DFT results

At the r2SCAN level, a (210) slab of LiFeSi2 (Fm-3m) (NSP calculation) shows a vacuum work function of 2.93 eV.